DFT results

Cu6Sn5(100) with a TiSi(110) overlayer was studied in r²SCAN+rVV10, where its work of separation equals 2.32 J/m², its shortest distance across equals 2.32 Å and its contact potential equals -0.231 eV.
YTaO4(001) with a ferroelectric orthorhombic ZrO2(210) overlayer was studied in r²SCAN+rVV10, where its work of separation equals 1.85 J/m², its shortest distance across equals 2.14 Å and its interface dipole equals -0.548 eV.
Within r²SCAN+rVV10, cubic HfO2(110) with a BiO2(100) overlayer is found to have a work of separation of 1.21 J/m², a shortest distance across of 2.11 Å and an interface dipole of -0.612 eV.
CuPd(110) bonded to Mo2C(110) (ζ-Fe2N structure) was studied in r²SCAN+rVV10, where its work of separation equals 3.75 J/m², its work of adhesion (at most twice the metal's surface energy) equals 3.75 J/m², its contact angle equals 23.1 degrees and its spacing equals 1.71 Å.
Within r2SCAN, Li on BP(110) is found to have an interface energy of -0.638 J/m².
Within r²SCAN+rVV10 with HSE06 band edges, the BaO2(110)/Ag2ZnSiO4(010) interface is found to have a valence offset (film less substrate) of 0.585 eV and a conduction offset (film less substrate) of 2.26 eV.
Within r²SCAN+rVV10 with HSE06 band edges, the KAuO2(010)/ZnGa2O4(100) interface is found to have a valence offset (film less substrate) of 1.82 eV and a conduction offset (film less substrate) of 0.301 eV.
Within r²SCAN+rVV10 with HSE06 band edges, Im-3m W(110) on Cmcm InBr(010), fit 2 (remark: this method failed a lab check: a barrier's change between two metals on one substrate) is found to have an electron barrier of 0.341 eV and a hole barrier of 0.965 eV.
the Tl2O(0001)/BaAl2O4(0001) interface, fit 2 was studied in r²SCAN+rVV10 with HSE06 band edges, where its valence offset (film less substrate) equals 1.69 eV and its conduction offset (film less substrate) equals -2.99 eV.
Within r²SCAN+rVV10, HfSi(001) with a TiW(111) [bcc (111)] overlayer is found to have a work of separation of 3.63 J/m², a shortest distance across of 2.52 Å and a contact potential of -0.519 eV.
Within r²SCAN+rVV10, cubic HfO2(111) with a Pt(111) overlayer, fit 2 is found to have a shortest distance across of 2.13 Å and an interface dipole of 0.726 eV.
Within r²SCAN+rVV10 with HSE06 band edges, the InGaO3(0001)/LiNbO2(0001) interface is found to have a valence offset (film less substrate) of -4.22 eV and a conduction offset (film less substrate) of -3.29 eV.
Within r²SCAN+rVV10, AlN(10-10) with a ScPt(110) overlayer (remark: this method failed a lab check: work of separation) is found to have a work of separation of 2.04 J/m².
Rh(111) on Sr-ended SrZrO3(101) (orthorhombic perovskite structure) was studied in r²SCAN+rVV10, where its spacing equals 2.36 Å.
Within r²SCAN+rVV10, tetragonal ZrO2(101) with a Mo2C(101) overlayer is found to have a shortest distance across of 2.09 Å and an interface dipole of -0.237 eV.
FeS2(100) with a CuTe(001) overlayer was studied in r²SCAN+rVV10 (remark: this method failed a lab check: work of separation), where its work of separation equals 0.325 J/m².
Within r²SCAN+rVV10, the VSe2–1L-BiOCl interface is found to have a unrelaxed work of separation of 0.228 J/m², a spacing of 3.33 Å, a work function of the contact of 5.17 eV and a change of vacuum level on adding the sheet of 0.0133 eV.
Within HSE06 + SOC, the In0.5625Ga0.4375As0.625P0.375/Al0.1875Ga0.8125As0.4375P0.5625 heterojunction grown on GaAs(001) is found to have an electron barrier from the first layer into the second of 0.426 eV, a hole barrier from the first layer into the second of 0.269 eV, a calculated first layer's gap of 1.08 eV and a calculated second layer's gap of 1.78 eV.
Within r²SCAN+rVV10, GaP(110) with a VTc(110) overlayer (remark: this method failed a lab check: work of separation) is found to have a work of separation of 3.17 J/m².
Within r²SCAN+rVV10, Fm-3m Ir(100) on Cmc21 SrBi2Ta2O9(100) (remark: this method failed a lab check: work of separation) is found to have a work of separation of 2.55 J/m².
Within r2SCAN, NbZr on amorphous SiO2 (remark: a learned potential made the glass) is found to have an effective work function of 3.80 eV, a work function of the parted electrode of 3.41 eV and a unrelaxed work of separation of 2.93 J/m².
Within a dielectric-dependent hybrid + SOC, the Sr0.5Pb0.5HfO3/PbTiO3 heterojunction grown on PrScO3(001) is found to have a hole barrier from the first layer into the second of -0.284 eV, a calculated first layer's gap of 4.15 eV and a calculated second layer's gap of 2.30 eV.
Within r²SCAN+rVV10 with HSE06 band edges, the MgMoN2(0001)/CuInSe2(103) interface, fit 2 is found to have a valence offset (film less substrate) of 0.460 eV and a conduction offset (film less substrate) of 0.997 eV.
Within r²SCAN+rVV10, Fm-3m NbN(100) on P42/mnm MgSb2O6(001), fit 2 (remark: this method failed a lab check: work of separation) is found to have a work of separation of 3.37 J/m².
WSe2(0001) with a Sr2TiO4(001) overlayer was studied in r²SCAN+rVV10, where its work of separation equals 0.421 J/m², its shortest distance across equals 3.29 Å and its interface dipole equals -0.459 eV.
Within r²SCAN+rVV10, tetragonal HfO2(100) with a hexagonal GaN(11-20) overlayer is found to have a work of separation of 1.38 J/m², a shortest distance across of 1.90 Å and an interface dipole of 1.25 eV.
NdSF(001) with a Hf(0001) overlayer was studied in r²SCAN+rVV10, where its shortest distance across equals 2.62 Å and its interface dipole equals -0.0247 eV.
Ag(111) bonded to Ta-terminated Ta2N(10−11) (ε-Fe2N structure) was studied in r²SCAN+rVV10, where its work of separation equals 3.01 J/m², its work of adhesion (at most twice the metal's surface energy) equals 2.48 J/m², its contact angle equals 0 degrees and its spacing equals 1.84 Å.
Pnma NiSi(001) on I-42d AgAlSe2(110) was studied in r²SCAN+rVV10 with HSE06 band edges (remark: this method failed a lab check: a barrier's change between two metals on one substrate), where its electron barrier equals 1.01 eV and its hole barrier equals 1.30 eV.
Within r²SCAN+rVV10, HfTi4N4 in I4/m is found to have a work of adhesion to Zn(0001) by r2SCAN+rVV10 of 1.52 J/m², an energy of the interface with Zn(0001) by r2SCAN+rVV10 of 0.94 J/m² and a wetting ratio with Zn(0001) by r2SCAN+rVV10 of 1.28.
the a-HfO2/OsTa interface was studied in r2SCAN (remark: a learned potential made the glass), where its work function of the parted electrode equals 4.11 eV and its unrelaxed work of separation equals 3.41 J/m².
the SrTiO3(100)/La3TaO7(100) interface, fit 2 was studied in r²SCAN+rVV10 with HSE06 band edges, where its valence offset (film less substrate) equals 0.155 eV and its conduction offset (film less substrate) equals -1.44 eV.